Computed values

Ru12Al2Ga (I4/m) was studied in HSE06 (remark: doubtful: it includes the strain energy of another functional's geometry), where its energy of mixing from Ru4Ga and Ru4Al in the I4/m structure equals -1.266 meV/atom.